First-principles data

transition-state theory on HSE06-D3(BJ)//r2SCAN+rVV10 gives the etch step F2(g) → F (on a further Si) + F (on a further Si and a further Si), with the surface's Si-Si parted (the first reaction of F2 near the Si-Si back bond of (*Si)SiF3; once the site has reacted with 2 F2) on Si(100)-(2×1) surface with every surface dimer terminated by one F per atom (simulation cell with a 1.18 nm² cross-section parallel to the surface) (remark: r2SCAN+rVV10 missed its lab check on barriers; a lower path may exist; another bond may react more easily; the saddle may be that of another motion) a common logarithm of the reaction frequency per free site in s⁻¹ at 25 °C, gas supplied at 1 Torr of 0.4, a common logarithm of the reaction frequency per free site in s⁻¹ at 250 °C, gas supplied at 1 Torr of 1.6 and a common logarithm of the reaction frequency per free site in s⁻¹ at 600 °C, gas supplied at 1 Torr of 2.4.